r2SCAN+rVV10 predicts that monolayer Ga2Se3 in the α-In2Se3 structure (at +4% biaxial strain, uniform polarization reversal at fixed lattice, starting with the fourfold metal below and sixfold above, s is the path length over all atoms) (remark: not checked against measurements) has a ΔV at s = 2.17 Å (vacuum above minus vacuum below) of -0.15 V and a ΔV at s = 2.46 Å (vacuum above minus vacuum below) of 0.00 V.